Within PET-OMat-S (machine-learned potential), In-site Ge (Ge$_{\mathrm{In}}$) in Mg$_{2}$NbRh$_{4}$In (No. 123) (1 in 4) is found to have a ΔE$_{sub}$ of -0.04 eV.
Within vdW-DF2, La2CuO4 (Cmce) is found to have a D(E) averaged from about 0.4 eV below to about 0.4 eV above E$_{F}$ of 0.147 states/eV per atom.
Cd substituting for Zn in BaAuZn2Si (I4mm) (1 in 10) was studied in r²SCAN+SOC, where its D(E) averaged from about 0.4 eV below to about 0.4 eV above E$_{F}$ equals 0.357 states/eV per atom.
MgSnZn$_{2}$O$_{4}$(010) surface (No. 8) (6.7 Å film) was studied in SG4 (remark: doubtful: it includes the strain energy of another functional's geometry), where its surface energy equals 0.49 J/m2.
The (010) surface of PtAg (Pmmn) (9.4 Å film) was studied in HSEsol+SOC (remark: doubtful: it includes the strain energy of another functional's geometry), where its surface energy equals 1.27 J/m2.
Within HSE06, V substituting for Sn in Al2SnO5 (Cmcm) (1 in 6) (remark: doubtful) is found to have a calculated largest E$_{g}$ near the Fermi energy of 3.141 eV.
RhNiCuZn (No. 216) was studied in r2SCAN, where its volume equals 12.2 Å³ per atom.
Within PBEsol+D3, a neutral Ga vacancy (V$_{\mathrm{Ga}}$) (site 2 of 4) in Ga$_{4}$Al$_{2}$P$_{3}$Sb$_{3}$ (No. 156) (36-atom cell, from the pure elements) (remark: doubtful: it includes the strain energy of another functional's geometry) is found to have a formation energy E$_{f}$ of 1.75 eV.
Pd$_{4}$Cu$_{3}$Sn$_{2}$ (No. 12) was studied in PBEsol, where its Debye temperature derived from elastic moduli equals 288.9 K.
Within r2SCAN, a neutral Ag vacancy (V$_{\mathrm{Ag}}$) in Mg$_{4}$RhPd$_{2}$Ag (No. 166) (32-atom cell) is found to have an average outward relaxation of the first-neighbor shell around the defect of -0.025 Å and a maximum displacement of a host atom from its unrelaxed position of 0.097 Å.
Within SCAN, MgYPd$_{2}$ (No. 123) is found to have a D(E) averaged from about 0.4 eV below to about 0.4 eV above E$_{F}$ of 0.384 states/eV per atom.
Ga$_{5}$AlN$_{3}$As$_{3}$(10-10) surface (No. 157) (5.3 Å film) was studied in PET-MAD-S 1.6 (machine-learned potential), where its surface energy equals 0.33 J/m2.
Ta$_{5}$W(010) surface (No. 65) (20.8 Å film) was studied in r²SCAN+SOC, where its WF equals 4.87 eV.
A (110) thin film of Mg$_{3}$RhCu$_{2}$ (about 9 Å thick, with In for the outermost Mg) was studied in WC, where its WF equals 4.39 eV.
Within r2SCAN, GaAlAs$_{2}$(11-20) surface (No. 164) (11.2 Å film) is found to have a calculated bandgap of 0.00 eV.
Within r2SCAN, RuPt$_{3}$(110) surface (No. 123) (7.7 Å film) (remark: doubtful) is found to have a D(E) averaged from about 0.2 eV below to about 0.2 eV above E$_{F}$ of 1.360 states/eV per atom.
A neutral Ru vacancy (V$_{\mathrm{Ru}}$) (next to 8 Al, 1 Ni and 5 Ru) in Ru$_{3}$CoNi$_{2}$Al$_{6}$ (No. 38) (24-atom cell, from the pure elements) was studied in PBEsol, where its formation energy E$_{f}$ equals 1.41 eV.
Within HSE06, K$_{3}$BAs$_{2}$(110) surface (No. 15) (19.0 Å film) is found to have an ionization potential of 3.21 eV.
Within vdW-DF-C09, Ca-site Sr (Sr$_{\mathrm{Ca}}$) (8-fold site) in Ca$_{4}$MgAg$_{5}$ (No. 123) (1 in 16) (remark: doubtful: it includes the strain energy of another functional's geometry) is found to have a ΔE$_{sub}$ of 0.20 eV.
Within SOGGA, TaPd6Al (P4/mmm) is found to have a D(E) averaged from about 0.4 eV below to about 0.4 eV above E$_{F}$ of 0.219 states/eV per atom.
Within PBEsol, Ba$_{2}$SrIn$_{2}$AsP$_{3}$ (No. 8) is found to have a ΔE$_{f}$ of -0.82 eV/atom.
Hf6C3N2O (C2/m) was studied in r²SCAN-L, where its calculated bandgap equals 0.00 eV.
Mg$_{4}$YPt$_{2}$(001) surface (No. 136) (11.1 Å film) was studied in TM (remark: doubtful: it includes the strain energy of another functional's geometry), where its surface energy equals 1.28 J/m2.
A neutral Ta vacancy (Vac$_{\mathrm{Ta}}$) (site 1 of 2) in HfTa$_{4}$VC$_{4}$ (No. 166) (40-atom cell) was studied in r²SCAN+D3(BJ)-ATM+SOC, where its D(E) averaged from about 0.4 eV below to about 0.4 eV above E$_{F}$ equals 0.348 states/eV per atom.
Sc$_{6}$Te$_{3}$SeS$_{2}$(010) surface (No. 12) (5.8 Å film) was studied in HSE12s, where its D(E) averaged from about 0.2 eV below to about 0.2 eV above E$_{F}$ equals 0.558 states/eV per atom.
Within BLYP, a neutral Al-on-Y antisite in YCuZnAl2 (I4mm) (25-atom cell) (remark: doubtful: the average over energy may be far from the value at the Fermi level itself, and can even change the other way) is found to have a D(E) averaged from about 0.4 eV below to about 0.4 eV above E$_{F}$ of 0.369 states/eV per atom.
Within r²SCAN+D3(BJ), Ag$_{7}$Al$_{3}$(110) surface (No. 25) (9.4 Å film) is found to have a D(E) averaged from about 0.2 eV below to about 0.2 eV above E$_{F}$ of 0.297 states/eV per atom.
Within LDA, CsRbRuCl$_{4}$Br$_{2}$ (No. 119) is found to have a calculated bandgap of 0.00 eV.
Zn$_{3}$CdSi$_{4}$As$_{8}$ (No. 5) was studied in HSE06, where its average nearest-neighbor distance around Zn (CN = 4) equals 2.483 Å and its average nearest-neighbor distance around Cd (CN = 4) equals 2.596 Å.
Within r2SCAN, Pt substituting for Ga in wurtzite GaAs (P63mc) (4.17% Pt) (remark: doubtful: the moment doesn't fit the electron count, so bands are partly filled on this k-mesh) is found to have a total spin magnetic moment of the cell of 1.25 μ_B and a max. atomic spin moment m$_{s}$ of 0.335 μ_B.
A neutral Cl vacancy (site 1 of 2) in Na2ScAgCl6 (R3) (30-atom cell, from the pure elements) was studied in HSE06 (remark: doubtful: it includes the strain energy of another functional's geometry), where its formation energy E$_{f}$ equals 4.51 eV.
Within HSE06, Cu3Au-type MgPt$_{3}$ is found to have a D(E) averaged from about 0.4 eV below to about 0.4 eV above E$_{F}$ of 0.642 states/eV per atom, a G$_{VRH}$ of 92.02 GPa, a Hill Young's modulus E$_{H}$ of 240.0 GPa, a C$_{11}$ of 291.3 GPa, a C$_{12}$ of 160.7 GPa and a C$_{44}$ of 115.8 GPa.